DFT results

formula; space group; system; functional; remark; result
Ti3SiC2; P63/mmc; Si migration by the vacancy mechanism, self-diffusion; PBEsol on r2SCAN geometries; "not checked against measurements; activation energies built on it missed their lab check"; migration barrier (within the (001) plane) 0.76 eV
NiSi2; Fm-3m; Ge migration by the vacancy mechanism, path: the lowest for long-range travel, on Si's site, paired with a vacancy of Si; DFT (r2SCAN); not checked against measurements; "migration barrier 1.43 eV; migration volume (positive if pressure raises the barrier) 3.0 Å³; slope of the migration barrier with tensile biaxial strain in the (001) plane (minimum over orientations) -36 meV/%; slope of the migration barrier with tensile biaxial strain in the (001) plane (maximum over orientations) 5 meV/%; slope of the migration barrier with tensile strain under uniaxial stress along [100] (minimum over orientations) -19 meV/%; slope of the migration barrier with tensile strain under uniaxial stress along [100] (maximum over orientations) 4 meV/%"
ruthenium monosilicide; Pm-3m, cubic; Si interstitial (Siᵢ); DFT (r2SCAN); "this method missed its lab check on diffusion in compounds; a lower path may exist"; "migration barrier 0.28 eV; activation energy of diffusion, formation plus migration (stoichiometric crystal at 300 °C) 6.56 eV"
ditantalum nitride; P-31m, trigonal; Co diffusion by exchange with a vacancy, occupying the Ta lattice site, associated with a missing Ta atom; RPBE on r2SCAN geometries; "not checked against measurements; a lower path may be missing; activation energies built on it missed their lab check"; "migration barrier (within the (001) plane) 3.03 eV; upper bound on the migration barrier (in all three dimensions) 3.09 eV; top of the highest hop in which the guest moves (above the lowest guest-vacancy pair) 1.55 eV"
TiN; Fm-3m; Li migration by the interstitial mechanism; optB86b-vdW on r2SCAN geometries; not checked against measurements; "migration barrier (in all three dimensions) 1.63 eV; solution energy at the highest saddle (against bulk Li) 5.64 eV"
cobalt disilicide; Fm-3m, cubic; migration of the Na interstitial; PBEsol on r2SCAN geometries; not checked against measurements; "migration barrier (in all three dimensions) 2.40 eV; solution energy at the highest saddle (against bulk Na) 5.39 eV"
rhombohedral LAO; R-3c, rhombohedral; migration of the Cu interstitial, path: the lowest for long-range travel, charge +2; DFT (r2SCAN); not checked against measurements; migration barrier 2.15 eV
Al vacancy on Al-terminated L12 Al3Lu(110); -; lowest-energy termination, no surface reconstruction; DFT (r2SCAN); "this method missed its lab check on pure metals' adatoms; this ideal face wouldn't be stable in equilibrium"; "migration barrier (along [001]) 0.64 eV; activation energy of diffusion, formation plus migration (along [001], stoichiometric crystal at 300 °C) 0.96 eV; migration barrier counted from the lowest metastable state on its path (along [001]) 0.59 eV"
pentatitanium trisilicide; P6₃/mcm, hexagonal; Pt diffusion by exchange with a vacancy, occupying the Ti lattice site, associated with a missing Ti atom; RPBE on r2SCAN geometries; "not checked against measurements; a lower electronic state may exist; activation energies built on it missed their lab check"; "migration barrier (along [001]) 2.66 eV; upper bound on the migration barrier (in all three dimensions) 2.74 eV; top of the highest hop in which the guest moves (above the lowest guest-vacancy pair) 2.00 eV"
iridium monosilicide; Pnma, orthorhombic; Ir monovacancy (V_Ir); DFT-PBEsol; "the same calculation in r2SCAN missed its lab check on diffusion in compounds; the perfect crystal would probably distort at 0 K; a lower path may exist; the crystal distorts easily, so it may depend on the cell"; "migration barrier (along a) 2.71 eV; migration barrier (along b) 2.91 eV; migration barrier (along c) 2.91 eV"
zirconium monocarbide; Fm-3m, cubic; migration of the Ru interstitial; RPBE on r2SCAN geometries; not checked against measurements; "migration barrier (in all three dimensions) 0.76 eV; solution energy at the highest saddle (against bulk Ru) 8.06 eV"
2H-aluminum nitride; -; migration of the Na interstitial, path: the lowest for long-range travel within one plane, charge +1; DFT (r2SCAN); "depends on the cell's size; not checked against measurements"; "migration barrier 1.44 eV; migration volume (positive if pressure raises the barrier) 4.3 Å³; slope of the migration barrier with tensile biaxial strain in the (001) plane 102 meV/%; slope of the migration barrier with tensile strain under uniaxial stress along [100] (minimum over orientations) 36 meV/%; slope of the migration barrier with tensile strain under uniaxial stress along [100] (maximum over orientations) 38 meV/%"
dititanium nitride; P4₂/mnm, tetragonal; migration of the Ag interstitial; RPBE on r2SCAN geometries; not checked against measurements; "migration barrier (along [001]) 0.42 eV; migration barrier (in all three dimensions) 2.17 eV; solution energy at the highest saddle (against bulk Ag) 5.80 eV"
4H-silicon carbide; P6₃mc, hexagonal; migration of the As interstitial, path: the lowest for long-range travel within one plane, charge +1; hybrid DFT (HSE06); "a change of spin could lower the barrier; not checked against measurements"; migration barrier 3.09 eV
theta-Al2O3; C2/m; F migration by the interstitial mechanism, path: the lowest for long-range travel along one line, charge -1; DFT-PBEsol; not checked against measurements; "migration barrier 0.52 eV; migration volume (positive if pressure raises the barrier) -2.8 Å³; slope of the migration barrier with tensile biaxial strain in the (001) plane 37 meV/%; slope of the migration barrier with tensile strain under uniaxial stress along [100] 97 meV/%"
iridium; Fm-3m, cubic; Mo diffusion by exchange with a vacancy, occupying the Ir lattice site, associated with a missing Ir atom; DFT (r2SCAN); "not checked against measurements; a lower, disordered structure isn't counted"; "migration barrier (in all three dimensions) 2.86 eV; top of the highest hop in which the guest moves (above the lowest guest-vacancy pair) 2.86 eV; solute-vacancy binding energy (positive if they attract) -0.10 eV"